First-principles data

Formula, Symmetry, Method, Remark, Formation enthalpy [eV per atom]
BeCd2Se3, P3m1, AM05, doubtful: it includes the strain energy of another functional's geometry, -0.5
BaCaZnSe3, Cmcm, rev-vdW-DF2, doubtful: it includes the strain energy of another functional's geometry, -1.6
BaRuPb2O6, R-3, HSE06 hybrid DFT, -, -1.3
KInRuH6, P312, r2SCAN meta-GGA, -, -0.2
Fe6Co4NiPt, C2/m, DFT (PBEsol), -, 0.0
rhombohedral Ba2BiSbO6, -, r2SCAN meta-GGA, -, -2.2
Cd3Zn2Se2Te3, R3m, WC, doubtful: it includes the strain energy of another functional's geometry, -0.4
CaAl2P2, R-3m, vdW-DF3-opt2, doubtful: it includes the strain energy of another functional's geometry, -0.8
Y5Ta2O12, C2/m, SevenNet-l3i5 (machine-learned potential), -, -3.3
Cd4ZnS4Te, I-4m2, r2SCAN+D3(BJ)-ATM, -, -0.8
HfNi4Au, F-43m, vdW-DF-C09, -, -0.5
CuAgCdSnSTe3, P1, rev-vdW-DF2, doubtful: it includes the strain energy of another functional's geometry, -0.2
Li4SrSb2, R-3m, PET-MAD-S 1.6 (machine-learned potential), -, -0.9
Li2AcBSe4, I-42m, PBEsol+SOC, doubtful: it includes the strain energy of another functional's geometry, -1.1
CsMgBiBr6, P312, HSE06 hybrid DFT, -, -1.4
HfTiNiW3, R3m, WC, doubtful: it includes the strain energy of another functional's geometry, 0.0
Au2In, Cmcm, vdW-DF3-opt1, -, -0.1
AgNbSe3, Cmcm, DFT (PBEsol), -, -0.6
B2NP, Pmn2_1, DFT (PBEsol), -, -0.4
Mg3ZnAl3Ge2, P-62m, SCAN+rVV10, doubtful: it includes the strain energy of another functional's geometry, -0.1
ordered Zn0.75Cd0.25O2, R-3, r2SCAN meta-GGA, -, -0.8
ScMo2B4, Immm, BEEF-vdW, -, -0.7
PtAu, P4/nmm, HSE06 hybrid DFT, doubtful: it includes the strain energy of another functional's geometry, 0.0
Li4ZrS4, I-42m, r2SCAN meta-GGA, -, -1.5
Mg2CdZn2Te5, I-4m2, HSE06 hybrid DFT, -, -0.8
Mn5Fe, P-62m, DFT (PBEsol), -, 0.0
MoW2N3, R32, r2SCAN meta-GGA, -, -0.3
3R-silver indium oxide, -, r2SCAN meta-GGA, -, -1.2
CdSiAsN, I212121, DFT-LDA, doubtful: it includes the strain energy of another functional's geometry, -0.4
Sc4PS3, Pm-3m, r2SCAN meta-GGA, -, -2.1
CaAu2Ag2, I4/mmm, r2SCAN meta-GGA, -, -0.4
K6B2Sb2AsP, P1, DFT (PBEsol), -, -0.2